DFT results

harmonic transition-state theory on rev-vdW-DF2 run on reaction Ru(C6H6)(chd)* → Ru(cyclo[CCHCHCHCHCH])(chd)* + H* on Ru(0001) precovered with 7.5 O per nm², 1.59 nm² cell, chd: 1,3-cyclohexadiene (remark: this method missed its lab check on clean surfaces' barriers; the barrier may be too high, as the path starts above the reactants' lowest state; may be too fast, as any rise to the separated fragments isn't counted) finished: log10 of the rate constant of the forward reaction in s⁻¹ at 200 °C = 5.0, log10 of the rate constant of the forward reaction in s⁻¹ at 300 °C = 6.5, log10 of the rate constant of the forward reaction in s⁻¹ at 400 °C = 7.5
harmonic transition-state theory on r2SCAN+rVV10//rev-vdW-DF2 run on the reaction Mo((CH3)3CN)2(N(CH3)2)2* + O* → Mo(CH3C(CH2)(CH3)N)((CH3)3CN)(N(CH3)2)2* + OH* on Mo(110) (remark: the same calculation in rev-vdW-DF2 missed its lab check on barriers) finished: log10(kf/s⁻¹) at 200 °C, per site at unit coverages = -3.4, log10(kf/s⁻¹) at 300 °C, per site at unit coverages = -0.5, log10(kf/s⁻¹) at 400 °C, per site at unit coverages = 1.4, log10(k_rev/s⁻¹) at 300 °C, per site at unit coverages = 4.8
harmonic transition-state theory on RPBE//rev-vdW-DF2 run on the reaction RhF3* → RhF2* + F* on Rh(111) (remark: the saddle is mainly another motion than the bond's breaking) finished: log10 of the rate constant of the forward reaction in s⁻¹ at 200 °C = 6.6, log10 of the rate constant of the forward reaction in s⁻¹ at 300 °C = 7.6, log10 of the rate constant of the forward reaction in s⁻¹ at 400 °C = 8.4, log10(k_rev/s⁻¹) at 300 °C, per site at unit coverages = 8.3